Within r2SCAN-D4//ωB97X-D3(BJ), the reactant complex of the gas-phase abstraction Cu(P(CH3)3)(acac) + OH → Cu(CH3C(O)CHC(CH2)O)(P(CH3)3) + H2O (doublet; acac: acetylacetonate) (remark: not checked against measurements) is found to have a 298 K enthalpy referenced to the isolated reactants of -206.2 kJ/mol.
Within PBE0-D3(BJ)//ωB97X-D3(BJ), the NiCl···SiCl₄ product complex formed by gas-phase abstraction from NiCl₂ by SiCl₃ (calculated as a doublet) (remark: not checked against measurements) is found to have a 298 K enthalpy referenced to the isolated reactants of -173.5 kJ/mol.
Within r2SCAN-D4//ωB97X-D3(BJ), the reactant complex (RC) of Al(N(CH₃)₂)3 + N₂H₄ → Al(N(CH₃)₂)2(NH₂NH) + HN(CH₃)₂, a gas-phase protolysis (singlet state) (remark: not checked against measurements) is found to have a 298 K enthalpy referenced to the isolated reactants of -98.0 kJ/mol.
the reactant complex of the gas-phase abstraction Cu(hfac)(vtms) + CH3 → Cu(Si(CH2)(CH3)2(CHCH2))(hfac) + CH4 (doublet; hfac: hexafluoroacetylacetonate, vtms: vinyltrimethylsilane, SiC5H12) was studied in PBE0-D3(BJ)//ωB97X-D3(BJ) (remark: not checked against measurements), where its 298 K enthalpy referenced to the isolated reactants equals -22.5 kJ/mol.
the post-reaction complex of the silylation Ga(CH₃)₃ + Si₂Cl₆ → Ga(SiCl₃)(CH₃)₂ + SiCl₃CH₃ in the gas phase (singlet state) was studied in r2SCAN-D4//ωB97X-D3(BJ) (remark: not checked against measurements), where its 298 K enthalpy referenced to the isolated reactants equals -87.6 kJ/mol.
an intermediate in the insertion TiI₄(g) + GeH₂(g) → Ti(GeH₂I)I₃(g) (singlet state, old and new bonds both present) was studied in r2SCAN-D4//ωB97X-D3(BJ) (remark: not checked against measurements), where its 298 K enthalpy referenced to the isolated reactants equals -121.1 kJ/mol.
the complex of HfHI₃ with GeH₃I formed when HfI₄ and GeH₄ exchange ligands in the gas phase (singlet state) was studied in PW6B95-D3(BJ)//ωB97X-D3(BJ) (remark: not checked against measurements), where its 298 K enthalpy referenced to the isolated reactants equals 84.4 kJ/mol.
the reactant complex of the gas-phase abstraction Ru(Me-amd)2(CO)2 + OH → Ru(CH3NC(CH3)NCH2)(Me-amd)(CO)2 + H2O (doublet; Me-amd: N,N'-dimethylacetamidinate) was studied in ωB97M-V//ωB97X-D3(BJ) (remark: not checked against measurements), where its 298 K enthalpy referenced to the isolated reactants equals -31.2 kJ/mol.
Within PBE0-D3(BJ)//ωB97X-D3(BJ), the reactant complex of the gas-phase ligand exchange Cu(iPr-amd) + SiCl4 → CuCl + SiCl3N(C(CH3)(NCH(CH3)2))(CH(CH3)2) (singlet; iPr-amd: N,N'-diisopropylacetamidinate) (remark: not checked against measurements) is found to have a 298 K enthalpy referenced to the isolated reactants of -60.4 kJ/mol.
Within ωB97M-V//ωB97X-D3(BJ), the complex of InHF₂ with SiF(CH₃)₃ formed when InF₃ and SiH(CH₃)₃ exchange ligands in the gas phase (singlet state) (remark: not checked against measurements) is found to have a 298 K enthalpy referenced to the isolated reactants of -211.6 kJ/mol.
the reactant complex of the gas-phase protolysis Ta(CH3)3Cl2 + CH3CH2OH → Ta(CH3CH2O)(CH3)2Cl2 + CH4 (singlet) was studied in PBE0-D3(BJ)//ωB97X-D3(BJ) (remark: not checked against measurements), where its 298 K enthalpy referenced to the isolated reactants equals -27.9 kJ/mol.
Within PW6B95-D3(BJ)//ωB97X-D3(BJ), the product complex of the gas-phase abstraction MoO2(acac)2 + OH → MoO2(CH3C(O)CHC(CH2)O)(acac) + H2O (doublet; acac: acetylacetonate) (remark: not checked against measurements) is found to have a 298 K enthalpy referenced to the isolated reactants of -136.3 kJ/mol.
Within r2SCAN-D4//ωB97X-D3(BJ), the reactant complex of the gas-phase ligand exchange TiCpCl3 + Zn(C2H5)2 → Ti(C2H5)CpCl2 + Zn(C2H5)Cl (singlet state) (remark: not checked against measurements) is found to have a 298 K enthalpy referenced to the isolated reactants of -27.0 kJ/mol.
the reactant complex of the gas-phase protolysis TaH(NH2)2Cp2 + NH3 → Ta(NH2)3Cp2 + H2 (singlet state) was studied in r2SCAN-D4//ωB97X-D3(BJ) (remark: not checked against measurements), where its 298 K enthalpy referenced to the isolated reactants equals -20.8 kJ/mol.
Within ωB97M-V//ωB97X-D3(BJ), the entrance-channel complex of the protolysis MoBr₄(g) + (CH₃)₃CNH₂(g) → Mo((CH₃)₃CNH)Br₃(g) + HBr(g) (triplet spin state) (remark: not checked against measurements) is found to have a 298 K enthalpy referenced to the isolated reactants of -102.6 kJ/mol.
the product complex of the gas-phase ligand exchange Ti(N(CH3)2)2Cl2 + Zn(C2H5)2 → Ti(N(CH3)2)2(C2H5)Cl + Zn(C2H5)Cl (singlet) was studied in PBE0-D3(BJ)//ωB97X-D3(BJ) (remark: not checked against measurements), where its 298 K enthalpy referenced to the isolated reactants equals -48.3 kJ/mol.
Within ωB97M-V//ωB97X-D3(BJ) (ωB97X-V for some structures), the pre-reaction complex of the gas-phase protolysis ReCl₅ + CH₃OH → Re(CH₃O)Cl₄ + HCl (triplet spin state) (remark: not checked against measurements; strong spin-orbit coupling is left out) is found to have a 298 K enthalpy referenced to the isolated reactants of -73.9 kJ/mol.
Within ωB97M-V//ωB97X-D3(BJ), the reactant complex of the gas-phase ligand exchange CuI + SiH2Cl2 → CuH + SiHCl2I (singlet) (remark: not checked against measurements) is found to have a 298 K enthalpy referenced to the isolated reactants of -71.8 kJ/mol.
Within ωB97M-V//ωB97X-D3(BJ), the pre-reaction complex of the gas-phase ligand exchange ReF₆ + AlCl₃ → ReClF₅ + AlCl₂F (calculated as a doublet) (remark: not checked against measurements; strong spin-orbit coupling is left out) is found to have a 298 K enthalpy referenced to the isolated reactants of -45.4 kJ/mol.
the complex of Mo(CH₃)F₅ with Ga(CH₃)₂F formed when MoF₆ and Ga(CH₃)₃ exchange ligands in the gas phase (singlet state) was studied in PBE0-D3(BJ)//ωB97X-D3(BJ) (remark: not checked against measurements), where its 298 K enthalpy referenced to the isolated reactants equals -102.0 kJ/mol.
Within PBE0-D3(BJ)//ωB97X-D3(BJ), the product complex of the gas-phase ligand exchange RhCl3 + SiH2I2 → RhCl2I + SiH2ClI (singlet) (remark: not checked against measurements; a ground state's spin is unsure) is found to have a 298 K enthalpy referenced to the isolated reactants of -168.4 kJ/mol.
Within ωB97M-V//ωB97X-D3(BJ), an intermediate in the formation of Mo(NH₂)₄Cl and HCl from Mo(NH₂)₃Cl₂ and NH₃ by vapor-phase protonolysis (doublet, whose only reacting bonds are the old H-N and the new Mo-N, off the path) (remark: not checked against measurements) is found to have a 298 K enthalpy referenced to the isolated reactants of 10.1 kJ/mol.
Within PBE0-D3(BJ)//ωB97X-D3(BJ), the product complex of the gas-phase protolysis TaH3Cp2 + N2H4 → TaH3(NH2NH)Cp + CpH (singlet state) (remark: not checked against measurements) is found to have a 298 K enthalpy referenced to the isolated reactants of 73.7 kJ/mol.
the pre-reaction complex of the gas-phase protolysis W(NH₂)Cl₅ + NH₃ → W(NH₂)₂Cl₄ + HCl (singlet state) was studied in ωB97M-V//ωB97X-D3(BJ) (remark: not checked against measurements), where its 298 K enthalpy referenced to the isolated reactants equals -63.1 kJ/mol.
Within PW6B95-D3(BJ)//ωB97X-D3(BJ), an intermediate of the gas-phase ligand exchange Al(CH3)2Cl + Al(N(CH3)2)3 → Al(N(CH3)2)(CH3)Cl + Al(N(CH3)2)2(CH3) (singlet state, old and new bonds both present) (remark: not checked against measurements) is found to have a 298 K enthalpy referenced to the isolated reactants of -148.8 kJ/mol.
Within ωB97M-V//ωB97X-D3(BJ), the reactant complex of the gas-phase protolysis Cu(iPr-amd) + CH3CH(CH3)OH → Cu(CH3CH(CH3)O) + HiPr-amd (singlet; HiPr-amd: N,N'-diisopropylacetamidine, iPr-amd: N,N'-diisopropylacetamidinate) (remark: not checked against measurements) is found to have a 298 K enthalpy referenced to the isolated reactants of -91.7 kJ/mol.
Within ωB97M-V//ωB97X-D3(BJ), the reactant complex of the gas-phase ligand exchange Ni(Me-amd)2 + BH3 → NiH(Me-amd) + BH2N(C(CH3)(NCH3))(CH3) (singlet; Me-amd: N,N'-dimethylacetamidinate) (remark: not checked against measurements; spin-contaminated) is found to have a 298 K enthalpy referenced to the isolated reactants of -139.1 kJ/mol.
Within PW6B95-D3(BJ)//ωB97X-D3(BJ), the complex of Sn(CH₃)₃Cl with Al(CH₃)Cl₂ formed when Sn(CH₃)₄ and AlCl₃ exchange ligands in the gas phase (singlet state) (remark: not checked against measurements) is found to have a 298 K enthalpy referenced to the isolated reactants of -73.5 kJ/mol.
the entrance-channel complex of the protolysis MoBr₄(g) + HN(CH₃)₂(g) → Mo(N(CH₃)₂)Br₃(g) + HBr(g) (triplet spin state) was studied in PBE0-D3(BJ)//ωB97X-D3(BJ) (remark: not checked against measurements), where its 298 K enthalpy referenced to the isolated reactants equals -110.7 kJ/mol.
the W(CH₃)₆···OH pre-reaction complex for gas-phase abstraction leading to W(CH₂)(CH₃)₅ + H₂O (calculated as a doublet) was studied in r2SCAN-D4//ωB97X-D3(BJ) (remark: not checked against measurements), where its 298 K enthalpy referenced to the isolated reactants equals -9.5 kJ/mol.
the reactant adduct of the vapor-phase abstraction step Al(C₂H₅)₃ + F → Al(CH₃CH)(C₂H₅)₂ + HF (calculated as a doublet) was studied in ωB97M-V//ωB97X-D3(BJ) (remark: not checked against measurements), where its 298 K enthalpy referenced to the isolated reactants equals -386.7 kJ/mol.
Within r2SCAN-D4//ωB97X-D3(BJ), the product complex of the gas-phase protolysis Ir(cod)Cp + HI → Ir(cod)I + CpH (singlet; cod: 1,5-cyclooctadiene) (remark: not checked against measurements) is found to have a 298 K enthalpy referenced to the isolated reactants of -48.7 kJ/mol.